First-principles data

Q: What does HSE give for trigonal InTe₂ (space group P3̄m1)?
A: The density of states within about 0.2 eV of the Fermi energy is 0.498 states/eV per atom and the average electron speed at the Fermi level is 8.265 10⁵ m/s.

Q: What does HSE give for tetragonal RhCo₄Ga₅ (space group P4/mmm) (uniaxial strain ∥ [001]: +1%, transverse dimensions constant)?
A: The density of states within about 0.2 eV of the Fermi energy is 0.319 states/eV per atom, the spin polarisation of the electronic states near the Fermi level is -22.63 % and the largest single-site spin moment (m_max) is 1.230 μB.

Task: estimate the GGA-PBEsol result for tetragonal Co₄PdAl₅ (space group P4/mmm).
Answer: density of states within about 0.2 eV of the Fermi energy 0.371 states/eV per atom

Task: estimate the PBEsol+SOC result for tetragonal ThPb (space group I4₁/amd).
Answer: density of states within about 0.2 eV of the Fermi energy 0.988 states/eV per atom, average electron speed at the Fermi level 3.360 10⁵ m/s and relative total energy (P4/mmm phase taken as zero) 66.82 meV atom⁻¹

Q: What does MS-B86bl give for hexagonal HfPd₂Al (space group P6₃/mmc)?
A: The density of states within about 0.2 eV of the Fermi energy is 0.528 states/eV per atom.

Task: estimate the PBEsol+D3(BJ) result for gray As (space group R3̄m) (pressurized to 0.5 GPa).
Answer: density of states within about 0.2 eV of the Fermi energy 0.091 states/eV per atom

Q: What does MS-PBEl give for orthorhombic NiCuAl₂ (space group Imm2)?
A: The density of states within about 0.2 eV of the Fermi energy is 0.390 states/eV per atom and the average electron speed at the Fermi level is 6.543 10⁵ m/s.

Task: estimate the WC result for rhombohedral Sr₂TaZrO₆ (space group R3̄).
Answer: density of states within about 0.2 eV of the Fermi energy 0.210 states/eV per atom